Q: What does B2GP-PLYP-D3(BJ)//ωB97X-D3(BJ) give for gaseous Co(acac)(CO) (name: (acetylacetonato)(carbonyl)cobalt) (remark: not checked against measurements; the double hybrid and the other functionals disagree)?
A: The vertical EA is -0.83 eV and the adiabatic electron affinity E_ea is -0.18 eV.